DFT results

We ran rev-vdW-DF2 on the Langmuir–Hinshelwood step Ni(CH2CHCH2)2* + H* → Ni(CH2CHCH2)* + CH3CHCH2* on H-precovered (7.8 H per nm²), Si-terminated NiSi2(111) (cell cross-section 1.15 nm^2) (remark: the barrier may be too low, as DFT didn't follow the whole path; DFT didn't follow the whole path) and found that its Ni–C distance in the transition state, breaking bond is 2.77 Å, its r(C···H) of the newly forming bond in the transition structure is 1.10 Å, its ν‡ (magnitude of the imaginary frequency, fixed slab) is 105 cm⁻¹, its net adsorbate charge at the transition state from Bader analysis is -0.91 e and its change in forward activation energy on including zero-point energy is 0.06 eV.